Relaxed structures from a DFT study of N on O's site near the interface of Al2O3 on GaN(0001)

They can include metastable forms and reference structures, such as a clean host or a free molecule. Learned potentials proposed many of the starting structures, and made any amorphous part.

A periodic cell (Al52Ga75H4N76O78, charge -1), relaxed in HSE06:
285
Lattice="11.4785 0 0 -0.4415 11.47 0 -0.3313 -0.3754 23.6772" pbc="T T T"
N 3.466 0.927 0.03
N 5.641 3.258 0.036
N 8.779 2.463 0.132
N 2.544 4.034 0.102
N 10.983 4.805 0.108
N 7.897 5.508 0.063
N 3.918 9.364 0.109
N 0.832 10.128 0.087
N 6.568 0.18 0.233
N 0.37 1.711 0.217
N 4.773 6.271 0.215
N 7.001 8.558 0.157
N 1.703 7.084 0.258
N 10.087 7.855 0.276
N 9.206 10.893 0.261
Ga 5.201 1.5 0.7
Ga 2.189 2.221 0.722
Ga 7.396 3.751 0.698
Ga 2.604 10.641 0.732
Ga 8.335 0.725 0.836
Ga 10.51 3.031 0.77
Ga 4.334 4.476 0.771
Ga 1.244 5.268 0.8
Ga 9.613 6.025 0.789
Ga 6.584 6.76 0.779
Ga 3.503 7.602 0.803
Ga 0.376 8.386 0.834
Ga 5.67 9.823 0.775
Ga 11 11.366 0.815
Ga 8.716 9.095 0.871
N 5.208 1.451 2.69
N 2.128 2.215 2.697
N 10.519 2.987 2.729
N 7.419 3.738 2.699
N 4.32 4.496 2.738
N 6.548 6.794 2.744
N 5.658 9.859 2.737
N 2.566 10.631 2.712
N 8.307 0.694 2.772
N 1.239 5.277 2.75
N 9.63 6.03 2.75
N 3.45 7.576 2.754
N 0.367 8.344 2.774
N 8.74 9.101 2.802
N 10.967 11.389 2.758
Ga 3.45 0.944 3.345
Ga 5.658 3.224 3.343
Ga 6.525 0.182 3.358
Ga 0.367 1.712 3.367
Ga 8.743 2.487 3.371
Ga 2.559 3.99 3.369
Ga 10.954 4.764 3.387
Ga 7.86 5.511 3.363
Ga 4.774 6.285 3.354
Ga 1.687 7.057 3.39
Ga 10.072 7.815 3.387
Ga 6.967 8.581 3.39
Ga 3.887 9.365 3.369
Ga 0.817 10.124 3.396
Ga 9.193 10.89 3.399
N 6.519 0.179 5.316
N 3.426 0.936 5.311
N 0.346 1.696 5.327
N 8.739 2.468 5.333
N 5.644 3.224 5.307
N 2.538 3.986 5.33
N 10.94 4.752 5.343
N 7.849 5.519 5.32
N 4.758 6.292 5.314
N 1.664 7.044 5.343
N 10.059 7.809 5.342
N 6.963 8.591 5.342
N 3.869 9.357 5.325
N 0.785 10.108 5.345
N 9.181 10.881 5.35
Ga 4.315 4.502 5.927
Ga 6.528 6.799 5.949
Ga 3.432 7.568 5.95
Ga 11.388 -0.086 5.987
Ga 8.283 0.68 5.965
Ga 5.188 1.444 5.95
Ga 2.104 2.2 5.974
Ga 10.505 2.966 5.979
Ga 7.405 3.739 5.955
Ga 1.221 5.263 5.986
Ga 9.609 6.025 5.968
Ga 0.342 8.322 5.982
Ga 8.738 9.091 5.972
Ga 5.633 9.871 5.962
Ga 2.545 10.627 5.973
N -0.094 -0.105 7.943
N 8.27 0.665 7.922
N 5.162 1.441 7.901
N 2.083 2.191 7.936
N 10.501 2.951 7.941
N 7.395 3.736 7.909
N 4.301 4.506 7.873
N 9.59 6.013 7.92
N 6.524 6.813 7.898
N 3.412 7.568 7.9
N 0.329 8.304 7.936
N 8.739 9.084 7.924
N 5.614 9.88 7.912
N 2.517 10.618 7.923
N 1.199 5.253 7.957
Ga 8.719 2.449 8.539
Ga 5.615 3.225 8.51
Ga 2.555 3.973 8.534
Ga 4.751 6.295 8.49
Ga 6.951 8.614 8.527
Ga 3.847 9.356 8.545
Ga 6.49 0.194 8.577
Ga 3.408 0.918 8.579
Ga 0.327 1.661 8.614
Ga 10.889 4.745 8.586
Ga 7.822 5.526 8.561
Ga 1.661 7.048 8.569
Ga 10.044 7.783 8.578
Ga 0.771 10.073 8.607
Ga 9.172 10.872 8.572
N 5.596 3.237 10.44
N 4.749 6.31 10.413
N 6.448 0.242 10.535
N 3.369 0.902 10.534
N 8.713 2.45 10.473
N 2.575 3.963 10.489
N 7.777 5.527 10.524
N 1.672 7.014 10.545
N 10.028 7.746 10.527
N 6.94 8.667 10.46
N 3.82 9.362 10.484
N 9.177 10.874 10.516
N 0.306 1.62 10.6
N 10.851 4.74 10.568
N 0.765 9.999 10.569
Ga 7.36 3.709 11.047
Ga 1.206 5.205 11.011
Ga 10.449 2.918 11.139
Ga 4.346 4.548 11.073
Ga 6.471 6.866 11.083
Ga 3.457 7.574 11.089
Ga 8.73 9.096 11.082
Ga 5.58 9.918 11.116
Ga 8.253 0.668 11.173
Ga 5.096 1.513 11.191
Ga 2.086 2.194 11.161
Ga 0.303 8.207 11.238
Ga 2.498 10.589 11.209
Ga 9.498 6.02 11.281
Ga -0.55 11.255 11.275
H 8.322 0.633 12.712
O 1.161 4.996 12.844
O 6.499 7.394 12.843
O 7.273 3.318 12.86
O 4.751 4.779 12.915
O 3.815 7.493 12.895
O 8.991 8.929 12.91
O 5.204 10.003 12.923
O 4.668 1.969 12.966
O 1.804 2.398 12.985
O 10.38 2.975 13.072
O 8.958 6.124 13.125
O 0.15 7.751 13.106
O -0.343 10.685 13.069
O 2.461 10.782 13.09
Al 8.052 7.654 13.68
Al 5.571 3.304 13.753
Al 0.521 3.547 13.768
Al 5.197 8.4 13.849
Al 8.698 2.878 13.876
Al 3.996 6.058 13.923
Al 0.842 6.341 13.947
Al 10.465 9.151 14.036
Al 4.03 10.906 14.044
Al 1.035 11.019 14.281
Al 2.901 2.316 14.405
O 8.648 1.321 14.761
O -0.31 5.162 14.766
O 2.426 6.212 14.802
Al 9.299 5.737 14.898
O 6.892 8.635 14.856
O 5.549 0.452 15.017
O 4.097 3.574 14.981
O 4.122 9.401 15.043
O 8.907 4.032 15.14
O 5.031 6.863 15.07
O 9.561 7.617 15.09
O 0.585 9.433 15.082
O 3.118 0.672 15.157
O 6.628 2.964 15.211
O 9.378 10.247 15.194
O 0.44 0.656 15.264
O 1.39 3.035 15.28
Al 10.142 0.491 15.393
Al 7.023 1.162 15.606
O 7.477 5.966 15.665
Al 7.906 9.642 15.935
Al 6.427 7.343 16.142
Al 7.418 4.231 16.26
Al 4.519 0.849 16.521
Al 0.66 2 16.643
Al -0.162 5.105 16.56
Al 2.458 6.563 16.575
O 0.65 6.668 16.578
Al 0.753 8.562 16.588
O 7.236 11.096 16.577
Al 4.29 3.961 16.702
O 10.328 1.566 16.785
Al 3.923 9.179 16.762
O 9.722 5.793 16.896
Al 9.49 7.568 17.076
O 7.883 8.284 17.085
O 6.158 1.462 17.211
O 3.806 2.367 17.297
O 5.884 4.514 17.336
N 2.432 8.268 17.269
O 3.17 5.188 17.405
O 5.27 8.069 17.371
O 10.666 8.897 17.361
O 0.179 3.666 17.456
O 3.985 10.809 17.5
O 8.473 3.812 17.743
Al 9.449 2.411 18.024
Al 7.055 0.318 18.106
O 1.441 1.496 18.207
O 8.462 1.119 18.746
Al 9.068 5.305 18.706
O 9.625 7.093 18.938
Al 3.41 2.413 19.02
Al 10.338 9.397 19.047
Al 5.114 7.671 19.093
O 1.992 10.164 19.072
Al 5.911 4.64 19.16
Al 0.367 3.427 19.313
O 5.852 10.75 19.285
O -0.579 11.071 19.301
Al 1.564 0.15 19.381
O 10.517 2.225 19.44
O 2.205 3.688 19.43
O 10.713 4.905 19.441
Al 2.947 5.337 19.412
O 4.68 5.989 19.393
O 1.635 6.536 19.419
Al 1.979 8.414 19.391
O 8.723 10.118 19.381
Al 3.798 10.619 19.392
Al 9.867 0.505 19.674
O 4.885 3.291 19.701
O 7.54 5.156 19.717
O 3.833 8.707 19.675
O 3.414 0.818 19.75
Al -0.2 6.641 19.762
O 0.136 8.431 19.77
O 6.561 8.074 19.949
Al 7.115 9.695 19.866
O 1.514 -0.075 21.314
O 0.563 3.593 21.305
O 3.072 5.189 21.339
O 3.884 10.651 21.349
O 9.36 0.638 21.411
O 6.766 2.104 21.397
O 1.931 8.619 21.446
O 10.812 6.319 21.517
Al 5.286 2.973 21.613
O 8.99 3.857 21.597
O 5.834 4.784 21.602
O 7.322 9.735 21.638
Al 3.192 0.551 21.728
O 3.492 2.382 21.683
Al 7.629 5.128 21.663
O 8.078 6.911 21.736
O 10.163 9.27 21.7
O 4.891 7.616 21.792
Al 3.617 8.955 21.839
Al 0.569 9.706 21.832
Al 8.383 2.14 21.925
Al 2.262 3.684 21.871
Al 10.645 4.519 21.877
Al 6.676 8.056 21.886
Al 4.514 5.901 22.036
Al 9.693 7.535 22.121
Al 8.847 10.464 22.11
H 6.255 -0.205 22.89
H 0.045 1.3 22.875
H 1.367 6.756 22.917

A periodic cell (Al52Ga75H4N76O78, charge +2, net moment 1 μB), relaxed in HSE06:
285
Lattice="11.4785 0 0 -0.4415 11.47 0 -0.3313 -0.3754 23.6772" pbc="T T T"
N 0.816 10.081 0.037
N 8.75 2.454 0.12
N 2.535 4.011 0.077
N 10.961 4.787 0.121
N 7.868 5.495 0.051
N 6.544 0.169 0.243
N 0.345 1.687 0.2
N 4.757 6.275 0.159
N 6.961 8.557 0.157
N 3.908 9.358 0.204
N 1.687 7.061 0.263
N 10.047 7.836 0.313
N 9.17 10.896 0.292
Ga 5.162 1.483 0.668
Ga 2.165 2.2 0.694
Ga 7.361 3.735 0.673
Ga 4.319 4.473 0.742
Ga 2.548 10.629 0.749
Ga 10.483 3.01 0.769
Ga 1.228 5.24 0.8
Ga 9.582 6.002 0.802
Ga 6.561 6.748 0.769
Ga 3.482 7.563 0.825
Ga 0.347 8.357 0.838
Ga 5.673 9.829 0.837
Ga 10.982 11.333 0.801
Ga 8.307 0.73 0.854
Ga 8.688 9.092 0.885
N 5.179 1.434 2.667
N 2.11 2.196 2.672
N 10.497 2.967 2.725
N 7.39 3.722 2.68
N 4.304 4.486 2.713
N 1.222 5.256 2.747
N 6.524 6.781 2.734
N 2.537 10.615 2.715
N 10.952 11.365 2.747
N 8.282 0.685 2.784
N 9.606 6.009 2.758
N 3.432 7.554 2.763
N 0.349 8.325 2.777
N 8.713 9.087 2.812
N 5.641 9.847 2.772
Ga 3.427 0.928 3.344
Ga 5.635 3.206 3.331
Ga 6.502 0.176 3.371
Ga 0.35 1.69 3.355
Ga 8.722 2.477 3.37
Ga 2.545 3.968 3.356
Ga 10.935 4.742 3.386
Ga 7.834 5.49 3.36
Ga 4.759 6.264 3.363
Ga 1.666 7.035 3.396
Ga 10.05 7.797 3.389
Ga 6.95 8.558 3.409
Ga 3.863 9.347 3.377
Ga 0.792 10.103 3.408
Ga 9.175 10.876 3.401
N 6.498 0.162 5.322
N 3.407 0.919 5.306
N 0.328 1.679 5.314
N 8.719 2.456 5.328
N 5.625 3.207 5.298
N 2.523 3.97 5.319
N 10.92 4.737 5.341
N 7.824 5.505 5.315
N 4.741 6.277 5.32
N 1.645 7.03 5.346
N 10.038 7.797 5.343
N 3.847 9.341 5.329
N 6.943 8.572 5.352
N 0.766 10.093 5.353
N 9.163 10.865 5.353
Ga 4.295 4.487 5.93
Ga 11.367 -0.095 5.994
Ga 8.263 0.669 5.966
Ga 5.166 1.43 5.954
Ga 2.082 2.187 5.969
Ga 10.486 2.95 5.975
Ga 7.385 3.728 5.957
Ga 1.201 5.248 5.985
Ga 9.583 6.014 5.967
Ga 6.507 6.785 5.967
Ga 3.41 7.556 5.961
Ga 0.317 8.309 5.99
Ga 8.714 9.078 5.987
Ga 5.61 9.852 5.972
Ga 2.525 10.614 5.983
N -0.11 -0.115 7.948
N 8.255 0.647 7.917
N 5.152 1.416 7.904
N 2.067 2.176 7.926
N 10.486 2.929 7.931
N 7.387 3.723 7.908
N 4.29 4.489 7.876
N 9.565 6.006 7.914
N 6.507 6.798 7.913
N 3.397 7.558 7.91
N 0.307 8.292 7.94
N 8.712 9.066 7.937
N 5.595 9.85 7.918
N 2.506 10.604 7.932
N 1.182 5.241 7.951
Ga 8.71 2.426 8.543
Ga 5.613 3.202 8.496
Ga 2.538 3.955 8.524
Ga 4.737 6.282 8.501
Ga 6.486 0.154 8.572
Ga 3.392 0.908 8.579
Ga 0.319 1.651 8.623
Ga 10.862 4.728 8.564
Ga 7.809 5.512 8.578
Ga 1.645 7.037 8.57
Ga 10.024 7.768 8.591
Ga 6.93 8.594 8.567
Ga 3.834 9.341 8.572
Ga 0.757 10.06 8.608
Ga 9.155 10.853 8.575
N 5.604 3.203 10.429
N 4.734 6.296 10.426
N 6.456 0.178 10.525
N 3.369 0.91 10.538
N 8.707 2.421 10.477
N 2.559 3.953 10.478
N 10.815 4.726 10.524
N 7.76 5.516 10.543
N 1.655 7.008 10.545
N 10.009 7.738 10.538
N 6.907 8.646 10.514
N 3.8 9.353 10.522
N 9.159 10.852 10.511
N 0.31 1.62 10.619
N 0.754 10 10.565
Ga 4.34 4.515 11.014
Ga 1.168 5.193 10.955
Ga 5.138 1.464 11.104
Ga 10.439 2.917 11.137
Ga 7.366 3.692 11.051
Ga 6.451 6.845 11.13
Ga 3.436 7.558 11.105
Ga 8.709 9.085 11.111
Ga 8.248 0.641 11.186
Ga 2.084 2.199 11.19
Ga 0.285 8.213 11.232
Ga 5.546 9.896 11.199
Ga 2.473 10.6 11.213
Ga -0.576 11.252 11.249
Ga 9.491 6.008 11.291
H 8.28 0.575 12.724
O 4.808 4.641 12.848
O 0.972 4.997 12.763
O 7.31 3.295 12.863
O 3.847 7.449 12.917
O 6.45 7.351 12.918
O 8.937 8.914 12.939
O 4.921 1.664 12.987
O 1.893 2.493 13.032
O 5.055 10.038 13.037
O -0.408 10.683 13.033
O 10.392 2.987 13.078
O 8.986 6.11 13.147
O 0.169 7.805 13.103
O 2.427 10.942 13.087
Al 5.643 3.208 13.738
Al 8.034 7.609 13.709
Al 4.498 -0.002 13.834
Al 0.508 3.577 13.758
Al 4.093 5.934 13.838
Al 8.731 2.898 13.899
Al 0.86 6.362 13.862
Al 5.109 8.41 13.905
Al 10.438 9.15 14.057
Al 0.955 11.018 14.187
Al 2.818 2.449 14.567
O 2.459 5.986 14.582
O 8.702 1.332 14.764
O -0.23 5.312 14.864
Al 9.4 5.752 14.931
O 6.785 8.63 14.918
O 4.164 3.592 14.962
O 5.67 0.303 15.127
O 9.554 7.649 15.081
O 0.534 9.53 15.089
O 0.488 0.737 15.19
O 3.305 0.849 15.153
O 6.681 2.945 15.218
O 8.967 4.054 15.158
O 4.935 6.712 15.187
O 9.374 10.265 15.2
O 1.348 3.144 15.323
O 3.886 9.18 15.332
Al 10.192 0.506 15.389
Al 7.111 1.148 15.633
O 7.538 5.976 15.685
Al 7.898 9.651 15.934
Al 2.799 6.585 16.208
Al 6.444 7.294 16.171
N 2.854 8.425 16.166
Al 7.482 4.234 16.276
Al 4.625 0.901 16.534
Al 0.072 5.302 16.649
O 7.332 11.12 16.641
Al 0.673 2.063 16.651
Al 4.387 4 16.701
O 1.034 6.836 16.703
Al 0.985 8.835 16.654
O 10.389 1.599 16.781
O 9.887 5.899 16.952
Al 9.56 7.649 17.016
O 7.936 8.304 17.087
O 6.26 1.509 17.238
Al 4.114 9.232 17.165
O 3.889 2.413 17.287
O 3.264 5.273 17.336
O 5.96 4.528 17.368
O 10.773 8.871 17.372
O 0.217 3.754 17.501
O 5.389 8.005 17.456
O 4.097 10.914 17.611
O 8.566 3.889 17.75
Al 9.568 2.499 18.026
Al 7.207 0.409 18.134
O 1.607 1.405 18.058
O 1.585 9.736 18.315
Al 9.1 5.398 18.703
O 8.573 1.223 18.782
Al 3.334 2.34 18.964
O 9.682 7.227 19.009
Al 10.348 9.366 19.026
Al 1.618 -0.066 19.074
Al 5.925 4.611 19.2
Al 5.141 7.643 19.17
O 3.793 8.862 19.212
O -0.556 11.07 19.188
Al 2.932 5.36 19.331
O 6.004 10.838 19.334
O 10.653 2.249 19.43
Al 0.366 3.552 19.364
O 2.198 3.705 19.354
O 4.665 5.987 19.428
O 1.653 6.665 19.401
O 8.774 10.154 19.393
O 10.717 4.996 19.486
Al 4.197 10.758 19.476
O 3.403 0.621 19.634
Al 1.928 8.464 19.598
Al 9.962 0.546 19.679
O 4.861 3.242 19.686
O 7.556 5.206 19.71
Al -0.22 6.71 19.848
Al 7.21 9.701 19.894
O 6.565 8.122 19.983
O 0.116 8.543 20.063
O 1.6 -0.322 21.089
O 0.564 3.662 21.296
O 3.043 5.174 21.292
O 3.993 10.609 21.331
O 9.403 0.661 21.413
O 6.756 2.081 21.366
O 2.084 8.644 21.407
O 5.819 4.775 21.542
O 3.417 2.296 21.564
Al 5.262 2.939 21.562
O 8.981 3.861 21.589
O 10.802 6.351 21.582
Al 3.139 0.468 21.665
Al 7.617 5.132 21.654
O 4.831 7.662 21.682
O 7.302 9.771 21.663
O 8.036 6.92 21.753
O 10.07 9.27 21.782
Al 0.497 9.584 21.752
Al 8.373 2.139 21.909
Al 2.258 3.668 21.853
Al 10.626 4.536 21.905
Al 6.664 8.088 21.906
Al 4.487 5.899 21.97
Al 3.666 9.002 22.046
Al 8.823 10.501 22.146
Al 9.636 7.544 22.165
H 6.259 -0.237 22.902
H -0.018 1.291 22.858
H 1.351 6.704 22.922
N 3.094 0.507 23.646
N 5.268 2.864 23.66
